{"formula": "columbium (Nb)", "sg": "Im-3m, no. 229", "case": "Ga_Nb at the 1/2⟨111⟩ edge dislocation, 1/2⟨111⟩(110) slip system, dislocation line along ⟨112⟩, one defect every 8.0 Å along the dislocation", "xc": "GGA-PBEsol", "remark": "the same calculation in r2SCAN missed its lab check in other metals", "binding energy to the dislocation (positive if they attract) [eV]": 0.42}
{"formula": "RuSi", "sg": "Pm-3m", "case": "Sc on Ru's site", "xc": "PBEsol on r²SCAN geometries", "remark": "not checked against measurements; may not be converged with the cell's size", "solution energy (against bulk Sc and bulk Ru) [eV]": 1.87}
{"formula": "aqueous Ge(GeH3)2(OH)-OGeH3", "case": "before any attack on the bond shown by the dash", "xc": "ωB97M-V/SMD//B3LYP-D4", "Ge-O Wiberg bond order (bond to the leaving group)": 0.76, "intrinsic atomic orbital charge on the central Ge [e]": 0.92, "intrinsic atomic orbital charge on the leaving O [e]": -0.95, "HOMO energy [eV]": -9.045, "LUMO energy (may be a diffuse state) [eV]": 0.927}
{"formula": "an O vacancy with added 2 Cl near the interface of SiO2 on Si(001) (model 2)", "case": "0.8 Å into the Si from interface 1", "xc": "TASK", "remark": "one site in one model; one charge is only metastable; the passivant doesn't stay bonded at the defect; includes a wider rearrangement of the stack; the same calculation in HSE06 missed its lab check", "transition level above valence band of Si (0/-2) [eV]": 1.61}
{"formula": "3-atom Zn cluster on bare Ta-terminated θ-TaN(0001)", "case": "lowest-energy 3D or upright configuration", "xc": "GGA-PBEsol", "remark": "the heaped form may be barely stable, or a saddle", "shortest Zn-Zn distance within the cluster [Å]": 2.45, "shortest distance to a surface Ta atom [Å]": 2.64, "net Bader charge on the cluster [e]": -0.41, "net Hirshfeld spin moment on the cluster [μB]": 0.0, "adhesion energy against the free cluster frozen in this shape (positive if bound) [eV]": 4.55}
{"formula": "unsupported 6-cation-layer HfO2 (-111) slab cleaved from the monoclinic P21/c phase", "case": "with 2 H2O taken up on each face, doped with 1 La for Hf and 1 interstitial H per 44 Å² cell, dopants in the outermost cation layer", "xc": "r²SCAN+rVV10", "remark": "not checked against measurements; sensitive to the arrangement of H; the k-mesh can miss a band edge", "ionisation energy (face near the dopants) [eV]": 6.34, "ionisation energy (far face) [eV]": 6.54, "electron affinity (face near the dopants) [eV]": 1.72, "electron affinity (far face) [eV]": 1.92, "calculated band gap (counting any surface states) [eV]": 4.62}
{"formula": "short-circuited Pd(001)/PbZr0.5Ti0.5O3(001)/Pd(001) capacitor with a tetragonal P4mm film", "case": "16 cation planes thick, ending in (Zr,Ti)O2 below and PbO above, ordered alloy, fcc Pd strained to fit the film, single domain", "xc": "PBEsol on r²SCAN+rVV10 geometries", "remark": "not checked against measurements; sensitive to the k-mesh; sensitive to spin; an interface reacted; such voltages were far off in lab checks, mostly with the wrong sign", "built-in voltage (top electron barrier minus bottom, at zero displacement field) [V]": 0.74}
{"formula": "the reaction Ni(tmeda)Cl2* → Ni(tmeda)Cl* + Cl* on Al-terminated NiAl(100)", "case": "tmeda: tetramethylethylenediamine", "xc": "RPBE//rev-vdW-DF2", "remark": "may be bound too weakly, as this method favours another spin; it probably has a faster way to split", "activation barrier from the adsorbed reactant [eV]": 0.08, "energy of the transition state relative to the gas-phase reactant [eV]": -3.22}
{"formula": "α-quartz SiO2", "sg": "P3221", "case": "Al on Si's site next to interstitial H, net spin 1 μB at charge +1 and 0 μB at charge 0", "xc": "DD-r²SCAN", "remark": "from an extrapolated curve; such barriers missed their lab check, and real ones can be far lower", "classical capture barrier from the configuration-coordinate curves (hole capture at charge 0) [eV]": 0.03}
{"formula": "in-plane diffusion of Ru in the Σ = 7 (321)[-111] symmetric tilt grain boundary of Rh (fcc)", "xc": "RPBE", "remark": "the same calculation in r2SCAN missed its lab check; may depend on the cell's width", "migration barrier of the Ru interstitial or interstitialcy (along [1-45]) [eV]": 1.49}
{"formula": "the reaction NH3* + F* → NH2* + HF* on Co/Si-terminated CoSi2(110)", "xc": "optB88-vdW//rev-vdW-DF2", "remark": "the same calculation in rev-vdW-DF2 missed its lab check", "activation barrier from the separately adsorbed reactants [eV]": 1.48}
{"formula": "elemental ruthenium (Ru)", "sg": "P63/mmc, no. 194", "case": "decohesion at a (0001) layer of niobium atoms substituting for ruthenium, 3.95 Nb atoms/nm² (1 per 4 primitive surface cells), charge-neutral supercell, cleaved between atomic layers 2.13 Å apart, Nb on the relaxed cleavage surface", "xc": "r2SCAN meta-GGA", "Bader charge of Nb [e]": 1.16, "shortest Nb-Ru distance [Å]": 2.67, "height of Nb above the outermost host atom [Å]": 0.09}
{"formula": "wurtzite GaN", "sg": "P63mc", "case": "Zn on Ga's site next to Zn on Ga's site, charge 0, spin 1, about Cs symmetry, nucleus: Ga with 4 N at 1.92 to 1.96 Å, 3.83 Å from the atom with the most spin", "xc": "r²SCAN on HSE06 geometries", "remark": "probably depends on the cell's size", "quadrupole coupling eQVzz/h of ⁶⁹Ga [MHz]": -10.1, "net spin on the atom (in its Voronoi cell) [electrons]": -0.001}
{"formula": "monoclinic HfO2", "sg": "P21/c", "case": "S on O's site next to Ti on Hf's site, charge -1, spin 1/2, on the O site with 3 Hf at a mean 2.08 Å, about C1 symmetry, nucleus: O with 3 Hf at 2.04 to 2.12 Å, 2.97 Å from the atom with the most spin", "xc": "HSE06 hybrid DFT", "principal ¹⁷O hyperfine value (smallest in size) [MHz]": -4.83, "principal ¹⁷O hyperfine value (middle in size) [MHz]": -4.96, "principal ¹⁷O hyperfine value (largest in size) [MHz]": -9.38, "core-polarization part of the isotropic ¹⁷O hyperfine coupling [MHz]": 0.81}
{"formula": "F-covered 4H-SiC(11-20) (bare starting surface, 14.9 F nm⁻²)", "case": "1.07 nm^2 surface supercell", "xc": "HSE06//r²SCAN+rVV10", "remark": "a rebuilt layer, which a real surface needn't reach; r2SCAN+rVV10 missed its lab check on level shifts", "shift of the vacuum level from the unmodified surface (against the potential deep in the slab) [eV]": 2.18}
{"formula": "Cl-covered Si(111) with one Cl adsorbed on each first-layer Si atom", "case": "one impact of a neutral 25 eV Ar atom, perpendicular incidence, target point 0.1 Å from the highest Si, line 0.10 Å from Cl lying 2.1 Å above the top and 0.10 Å from Si lying at the top, substrate at 0 K", "xc": "RPBE on r²SCAN geometries", "remark": "not checked against measurements; one trajectory, not a mean", "lasting energy change (of the relaxed slab and whatever left it, at rest, over the untouched slab and the free projectile) [eV]": 6.40}